Compound; Space group; Case; Functional; Remark; Static permittivity; experiment
Lu₂C₃N₆; R3̄c; uniaxial [11̄00] strain of +1.6%; DFT (PBEsol); -; 8.8; -
AgAlO2; P63/mmc; -; DFT (PBEsol); -; 10.8; -
Li2TlAsO4; I-42m; -; r²SCAN+D4; -; 11.8; -
In2Al3N5; R3m; +2% biaxial strain in the (0001) plane, other dimensions held; DFT (r2SCAN); -; 10.4; -
Na2ScGaS4; I-4; -; DFT (PBEsol); -; 8.5; -
Al2TeSe4; I4/m; -; DFT (r2SCAN); -; 16.7; -
Cd₃PbSe₂S₂; C2; -; DFT (PBEsol); -; 11.7; -
orthorhombic perovskite barium titanate; -; sheared by +2.25% between the [100] and [001] axes; DFT (PBEsol); -; 57.6; unstrained BaTiO3 (orthorhombic perovskite, Amm2): static permittivity 800 (213 to 268 K, approximate, below 100 MHz)
LuCs₃BrCl₅; P1; -; DFT (r2SCAN); -; 6.6; -
TlBi₂O₄F; C2/m; -; DFT (r2SCAN); -; 39.4; -
VSrNO₂; P4mm; -; DFT (PBEsol); doubtful; 89.1; -
Mg₅BaP₄; P3̄m1; uniaxial [11̄00] strain of +1.5%; DFT (r2SCAN); -; 19.4; -
Al₂Ga₂InAs₅; Cm; -; DFT (r2SCAN); doubtful; 12.4; -
Zn₂CdMgS₄; P3m1; -; DFT (PBEsol); -; 8.7; -
Sc₂ZnGeN₄; Pm; -; DFT (PBEsol); doubtful; 13.8; -
CdZn3Te4; P-4m2; -; DFT (r2SCAN); -; 10.7; -